Calculated properties

Crystal & Functional & Work of separation W_sep [J/m²] & Minimum interfacial distance [angstrom] & Work function difference (ZrN minus V) [eV] \\
\hline
ZrN (100) [Fm-3m]/V (100) [Im-3m] interface, lattice match 3 & r2SCAN+rVV10 & 3.36 & 2.04 & -1.79 \\